DFT results

| crystal | symmetry | case | theory | remark | theoretical band gap [eV] | measured |
|---|---|---|---|---|---|---|
| TaPt2SSe5 | Cm | sheet, 1 layer | rVV10 | - | 0.00 | - |
| MgAu8Al2 | C2/m | - | hybrid DFT (HSE06) | - | 0.00 | - |
| BaAlSnH(11-20) | P3m1 | 9.1 Å thick | hybrid DFT (HSE06) | - | 0.89 | - |
| MgSc2Ni(1 1 0) | P4/mmm | 6.8 Å thick | DFT (r2SCAN) | - | 0.00 | - |
| DyAu2Al2 | P4/nmm | - | hybrid DFT (HSE06) | - | 0.00 | - |
| AlSb | F-43m | - | r2SCAN+D4 | - | 1.50 | band gap 1.58 eV (zincblende, 300 K) |
| Hf3Zr2CN4 | I4mm | - | hybrid DFT (HSE06) | - | 0.00 | - |
| MnCr2TeO8(1 0 0) | Cmmm | 9.5 Å thick | hybrid DFT (HSE06) | not the ground state; doubtful | 0.66 | - |
| ZrSnSe4 | P2/c | two-dimensional (2D) nanosheet, layer number N = 1 | rev-vdW-DF2 | - | 0.46 | - |
| IrB3 | P-6m2 | (11-20) surface, 8.7 Å film | DFT (PBEsol) | - | 0.00 | - |
| WRh2Cu | - | thin (100)-oriented layer, approximately 8 Å in thickness, {110}-oriented in the parent tetragonal frame, nickel in place of the outermost copper | DFT (PBEsol) | - | 0.00 | - |
| Ca2NiWO6 | P21/c | (010) surface, 8.3 Å film | r2SCAN+rVV10 | - | 1.41 | - |
| Pd2NiF8 | C2/m | (100) surface, 13.4 Å film | hybrid DFT (HSE06) | not the ground state | 0.00 | - |
| CsNaPtAs2(1 0 0) | Cmcm | 10.2 Å thick | hybrid DFT (HSE06) | - | 0.86 | - |
| In2Ga2B4As5P3 | P1 | - | DFT (r2SCAN) | - | 0.46 | - |
| IrIn2O6(0 0 1) | P42/mnm | 14.7 Å thick | DFT (PBEsol) | - | 0.00 | - |
| HfAlC2(1 1 0) | P4/mmm | 13.5 Å thick | hybrid DFT (HSE06) | - | 0.00 | - |
| BaRuIrGe2(1 0 0) | I-4m2 | 4.3 Å thick | HISS | - | 0.00 | - |
| Li2BeSn | F-43m | - | HSEsol | - | 0.30 | - |
| Cd3S2Se | Cc | - | BLYP+D3 | - | 1.08 | - |
| Ta3VCr2Co2 | I4mm | - | HSEsol | - | 0.00 | - |
| AgAuCuSn | - | thin (010)-oriented layer, thickness: approx. 9 Å, indexing: ordered cell, substitution: Pd for outermost Ag | hybrid DFT (HSE06) | - | 0.00 | - |
| NiPt | C2/m | - | hybrid DFT (HSE06) | - | 0.00 | Pt0.5Ni0.5 (alloy, disordered fcc, Fm-3m): band gap 0 eV (a metal, no gap) |
| TaNbWMo3(1 0 0) | P21/m | 13.5 Å thick | hybrid DFT (HSE06) | - | 0.00 | - |